Calculated properties

| Crystal | Symmetry | Case | Functional | Remark | Result |
|---|---|---|---|---|---|
| NaLi2BiI6 | No. 146 | (0001)-plane biaxial strain: +3%, cell clamped out of plane | AM05 | - | energy relative to the unstrained structure 5.850 meV/atom; mean in-plane stress σ_∥ (positive = tensile) 0.845 GPa |
| Y3Sc2InN6 | No. 12 | ε_[010] = +1.2%, uniaxial | GGA-PBEsol | - | energy relative to the unstrained structure 1.626 meV/atom; applied uniaxial stress (σ > 0 for tension) 3.264 GPa |
| NH4At | No. 44 | (001)-plane biaxial strain: +2% | PET-MAD-S 1.6 (machine-learned potential) | - | energy relative to the unstrained structure 0.737 meV/atom; mean in-plane stress σ_∥ (positive = tensile) 0.314 GPa |
| MoFe3Si2 | No. 123 | ε_[001] = +1.6%, uniaxial | MACE-MPA-0 (machine-learned potential) | - | energy relative to the unstrained structure 2.156 meV/atom; applied uniaxial stress (σ > 0 for tension) 3.825 GPa |
| TaW3Mo4 | Pmmm | -1.5% biaxial strain in the (100) plane | HISS | doubtful | energy relative to the unstrained structure 14.80 meV/atom |
| LaScIn2O6 | No. 148 | ε_[11-20] = +1.6%, uniaxial | GGA-PBEsol | - | energy relative to the unstrained structure 2.027 meV/atom; applied uniaxial stress (σ > 0 for tension) 2.726 GPa |
| rock-salt SrO | Fm-3m | -2.4% uniaxial strain along [111], other dimensions held | rev-vdW-DF2 | - | energy relative to the unstrained structure 5.180 meV/atom; applied uniaxial stress (σ > 0 for tension) -3.954 GPa |
| BaSr2CaO4 | No. 65 | (001)-plane biaxial strain: -1.6% | DFT-LDA | - | energy relative to the unstrained structure 5.430 meV/atom; mean in-plane stress σ_∥ (positive = tensile) -3.384 GPa |
| CdGaSbSe | No. 160 | (0001)-plane biaxial strain: -2% | r²SCAN | - | energy relative to the unstrained structure 8.388 meV/atom; mean in-plane stress σ_∥ (positive = tensile) -2.269 GPa |
| 2H-gallium monoarsenide | - | (11-20)-plane biaxial strain: +1.5% | Tersoff (force field) | - | energy relative to the unstrained structure 4.407 meV/atom; mean in-plane stress σ_∥ (positive = tensile) 2.070 GPa |
| Ag2CdGeTe2Se2 | C2 | -0.75% biaxial strain in the (100) plane | PET-OMAD-S (machine-learned potential) | - | energy relative to the unstrained structure 0.435 meV/atom; mean in-plane stress σ_∥ (positive = tensile) -0.323 GPa |
| TiNiGa | No. 189 | (10-10)-plane biaxial strain: -1% | MACE-MPA-0 (machine-learned potential) | - | energy relative to the unstrained structure 1.771 meV/atom; mean in-plane stress σ_∥ (positive = tensile) -2.075 GPa |
| rutile tin(IV) oxide | - | uniaxial [110] strain of +1.6%, laterally clamped | PET-OMat-S (machine-learned potential) | - | energy relative to the unstrained structure 3.341 meV/atom; applied uniaxial stress (σ > 0 for tension) 5.157 GPa |
| CaNiF6 | No. 148 | ε_[1-100] = +4.5%, uniaxial | PET-MAD-S 1.6+D3(BJ) (machine-learned potential) | - | energy relative to the unstrained structure 1.815 meV/atom; applied uniaxial stress (σ > 0 for tension) 1.101 GPa |
| orthorhombic tungsten diphosphide | - | applied [010]–[100] shear of +6.75% | MACE-MPA-0 (machine-learned potential) | - | energy relative to the unstrained structure 22.91 meV/atom; shear stress σ_s 7.439 GPa |
| TeSe2 | No. 12 | uniaxial [001] strain of +2%, laterally clamped | rVV10 | - | energy relative to the unstrained structure 2.817 meV/atom; applied uniaxial stress (σ > 0 for tension) 1.544 GPa |
| AtCl3 | No. 36 | applied [100]–[001] shear of +3.6% | PET-MAD-S 1.6+D3(BJ) (machine-learned potential) | doubtful: it relaxed to a cell whose proportions differ from the given one's by over 8% | energy relative to the unstrained structure 0.452 meV/atom; shear stress σ_s 0.118 GPa |
| Al4NAs3 | No. 38 | (010)-plane biaxial strain: +3% | GGA-PBEsol | - | energy relative to the unstrained structure 15.17 meV/atom; mean in-plane stress σ_∥ (positive = tensile) 4.170 GPa |
| hafnium germanate | No. 88 | ε_[100] = -1.2%, uniaxial | r²SCAN | - | energy relative to the unstrained structure 1.561 meV/atom; applied uniaxial stress (σ > 0 for tension) -4.016 GPa |
| eta-AuSn4 | No. 68 | (001)-plane biaxial strain: +1.6% | MACE-MPA-0 (machine-learned potential) | - | energy relative to the unstrained structure 2.752 meV/atom; mean in-plane stress σ_∥ (positive = tensile) 1.023 GPa |
| YCuSnSe2S | No. 9 | (100)-plane biaxial strain: +1.2% | SevenNet-l3i5 (machine-learned potential) | - | energy relative to the unstrained structure 1.677 meV/atom; mean in-plane stress σ_∥ (positive = tensile) 0.915 GPa |
| Mg2CdHgTe4 | No. 156 | (0001)-plane biaxial strain: -1% | r²SCAN | - | energy relative to the unstrained structure 1.535 meV/atom; mean in-plane stress σ_∥ (positive = tensile) -0.716 GPa |
| GaAlB2P4 | No. 38 | (001)-plane biaxial strain: -2% | GGA-PBEsol | - | energy relative to the unstrained structure 8.855 meV/atom; mean in-plane stress σ_∥ (positive = tensile) -4.631 GPa |
| rutile TiO2 | P42/mnm | +5.4% shear strain between [110] and [001] | r²SCAN | - | energy relative to the unstrained structure 12.12 meV/atom; shear stress σ_s 6.914 GPa |
| Mg4SnSe2Te3 | No. 160 | (0001)-plane biaxial strain: -2% | GGA-PBEsol | - | energy relative to the unstrained structure 6.052 meV/atom; mean in-plane stress σ_∥ (positive = tensile) -2.014 GPa |
| Ba2V3O9 | No. 4 | (001)-plane biaxial strain: +1% | SevenNet-0 (machine-learned potential) | - | energy relative to the unstrained structure 0.835 meV/atom; mean in-plane stress σ_∥ (positive = tensile) 0.822 GPa |
| Al4N3P | No. 8 | applied [010]–[100] shear of +1.5% | GAM | - | energy relative to the unstrained structure 0.807 meV/atom; shear stress σ_s 1.349 GPa |
| BaSrCa2P2O | No. 107 | ε_[001] = +1%, uniaxial | r²SCAN | - | energy relative to the unstrained structure 0.626 meV/atom; applied uniaxial stress (σ > 0 for tension) 0.796 GPa |
| In2Ga2PAs3 | No. 156 | ε_[0001] = +2.4%, uniaxial | vdW-DF2 | - | energy relative to the unstrained structure 4.474 meV/atom; applied uniaxial stress (σ > 0 for tension) 2.033 GPa |
| PdCu2 | No. 12 | ε_[100] = +1.2%, uniaxial | MACE-MPA-0 (machine-learned potential) | - | energy relative to the unstrained structure 0.555 meV/atom; applied uniaxial stress (σ > 0 for tension) 1.146 GPa |
| Ba2SrW2O9 | No. 166 | applied [1-100]–[0001] shear of +2.25% | BLYP | - | energy relative to the unstrained structure 0.965 meV/atom; shear stress σ_s 0.924 GPa |
| hafnium(IV) silicate | No. 141 | (001)-plane biaxial strain: -3% | r²SCAN | - | energy relative to the unstrained structure 27.71 meV/atom; mean in-plane stress σ_∥ (positive = tensile) -14.41 GPa |